Calculated properties

interstitial H near the interface of SiO2 on Si(001), 7.1 Å into the Si from interface 1, bonded to 2 Si at charge +1, bonded to 1 Si at charge -1 / r2SCAN (remark: one site in one model; its depth differs with its charge; the same calculation in HSE06 missed its lab check) / E(+1/-1) − EV, with EV of Si 0.58 eV